Computed values

We ran PBE on O₂Si in I4₁/amd and found that its relative energy vs. the C2/c polymorph is 232.4 meV/atom.